Computed values

r2SCAN+rVV10 gives cubic Ba3OZn (space group Pm-3m) a bulk modulus B0 of 34 GPa.
hybrid DFT (HSE06) gives rhombohedral PoSn (space group R3m) a computed band gap of 0.19 eV.